Calculated properties

* bare m-ZrO2(001) surface, etch step SOCl2(g) → Cl (on 2 Zr) + SOCl (on 1 O and 2 Zr), with the surface's Zr-O parted (SOCl2 breaking its S-Cl bond), A = 1.07 nm² per surface cell: HSE06-D3(BJ)//r2SCAN+rVV10 (remark: not checked against measurements; the surface is metastable, as it has a lower form) E_ads of the reactant prior to reaction (more negative = stronger binding) -1.44 eV, energy change from the separated reactants to the product -3.57 eV
* reaction Ru(chd)(CO)3* → Ru(chd)(CO)2* + CO* on Al-terminated RuAl(100) precovered with 22.3 Ru per nm², 1.61 nm² cell, chd: 1,3-cyclohexadiene: rev-vdW-DF2 (remark: this method missed its lab check on clean surfaces' barriers; the barrier may be too high, as the path starts above the reactants' lowest state; the search may have missed a lower arrangement of the layer) energy of the activated complex relative to the reactant in the gas phase -4.91 eV
* pristine hexagonal La2O3(0001), Mo atom (bonded to 6 F, and to O of the surface) of intact adsorbed MoF6, coverage 0.83 × 10¹⁴ cm⁻²: HSE06 ΔSCF on r2SCAN+rVV10 geometries (remark: not checked against measurements; partly dissociated, with a bond stretched by over 18%; at best metastable, as a reacted form is lower; a bond of the surface opens; a little less sure, as it converged slowly; less sure for a transition metal in a compound) molybdenum 3d5/2 core-electron binding energy shift (ΔCEBE) from Mo bonded to 6 F in gaseous MoF6 -5.24 eV
* the gas-phase reaction Ru(C2H5)Cp(CO)2 + Si(NH2)4 → Ru(C2H5)(NH2)(CO)2 + Si(NH2)3(cyclo[CHCHCHCHCH]), second reactant: a molecular model of an amino group; surface modeled: silicon nitride: transition-state theory with Eckart tunneling on PW6B95-D3(BJ)//ωB97X-D3(BJ) (remark: not checked against measurements; in ωB97M-V at 300 °C it's limited by the products' separation, so only an upper bound; another of the model's groups binds in the highest saddle, which may lie too low) base-10 logarithm of the limiting high-pressure rate constant k_∞ in cm³ molecule⁻¹ s⁻¹ at 100 °C -42.4, base-10 logarithm of the limiting high-pressure rate constant k_∞ in cm³ molecule⁻¹ s⁻¹ at 200 °C -35.0, base-10 logarithm of the limiting high-pressure rate constant k_∞ in cm³ molecule⁻¹ s⁻¹ at 300 °C -30.9, base-10 logarithm of the limiting high-pressure rate constant k_∞ in cm³ molecule⁻¹ s⁻¹ at 400 °C -28.7
* non-attaching electron-impact ion-pair formation Rh(allyl)(CO)2 → Rh(CO)2⁻ + allyl⁺ in the gas phase: CCSD(T)//ωB97X-D3(BJ) (remark: not checked against measurements) minimum energy thermochemically required for the reaction at 0 K 9.35 eV
* ordered Hf0.5Zr0.5O2 (space group Cmmm), point defect Ca_Hf: r²SCAN nearest-neighbour Ca–O distance, charge state -1 2.22 angstrom, Ca dopant offset from the lattice site at q = -1 0.08 angstrom, nearest-neighbour Ca–O distance, charge state -2 2.23 angstrom, Ca dopant offset from the lattice site at q = -2 0.01 angstrom
* Ta2N (space group P-3m1), substrate-free layer, 1.47 nm thick, parallel to the (0001) plane, [11-20] transport at 300 K, 9 atomic layers, two Ta-terminated surfaces with an as-cut outer Ta–N interlayer distance of 1.26 Å: r²SCAN (remark: not checked against measurements) ballistic Landauer conductance per unit width at μ − E_F = -0.2 eV 8.50 G₀/nm, ballistic Landauer conductance per unit width at μ − E_F = -0.1 eV 8.22 G₀/nm, ballistic Landauer conductance per unit width at μ − E_F = +0.1 eV 9.58 G₀/nm, ballistic Landauer conductance per unit width at μ − E_F = +0.2 eV 11.8 G₀/nm
* zinc-blende Si0.5Ge0.5 (space group F-43m), point defect Zn_Si, an ordered alloy, charge -1, spin 1/2, about Cs symmetry, nucleus: Si with 4 Ge at 2.40 to 2.41 Å, 6.08 Å from the atom with the most spin: DD-PBE0 on HSE06 geometries (remark: probably depends on the cell's size; the isotropic part lacks core polarization) isotropic part of the ²⁹Si hyperfine tensor -6.29 MHz, silicon-29 dipolar hyperfine coupling constant (A∥ − A_iso)/2 -3.35 MHz
* 5-atom Sn nanocluster on the CH3-capped Si(111) surface, one CH3 per top Si atom, most stable three-dimensional or standing geometry: r2SCAN+rVV10 minimum Sn–Sn distance within the cluster 2.80 angstrom, d_min to surface H 3.13 angstrom, cluster net charge from Bader analysis 0.05 e, cluster-projected net spin moment, Hirshfeld scheme 0.0 μ_B, adhesion energy from a single-point free-cluster reference at the supported geometry (positive if bound) 0.47 eV
* silicon-rich a-SiN:H ([H] = 13 at.%, cell composition Si52N56H16), reaction Si-Si + NH3 → Si-NH2 + H-Si of one molecule with one Si-Si bond, lowest value found among bonds of this type: r2SCAN on r2SCAN+rVV10 geometries (remark: barely checked against measurements; the glass is a bond-switching model; probably about 0.2 eV too low, to judge by coupled cluster on molecules; a higher saddle may lie on the way) relative TS energy ΔE_TS (w.r.t. the gas-phase reactant and guest-free glass) 0.72 eV
* complex of one nitrogen vacancy and 2 hydrogen atoms near the interface of Si3N4 on the polar surfaces of GaN, 1.4 Å from the Si3N4/Ga-face GaN(0001) interface (interface 1), on the GaN side: r²SCAN (remark: one site in one model; one charge is only metastable; its depth differs with its charge; the same calculation in HSE06 missed its lab check) defect transition level (+1/0) above E_V of GaN 2.89 eV, defect transition level (+1/-1) above E_V of GaN 2.83 eV, defect transition level (0/-1) above E_V of GaN 2.77 eV
* ordered GeSe0.25S0.75 (space group P-1), point defect Cr_Ge, ordered alloy, Wyckoff 2i, site coordination 2 S + 1 Se, d_avg = 2.48 Å: r2SCAN+rVV10 with HSE06 band edges (remark: a further charge may be stable; this method missed its lab check) highest stable charge state 1 e, lower end of the stable charge-state range -1 e